First-principles data

Formula  Symmetry  Functional  NN Ni–P separation [Å]  NN Ca–P separation [Å]  NN Ca–Ni separation [Å]
Ca3Ni2P3  Cmcm  DFT-r2SCAN  2.25  2.80  2.94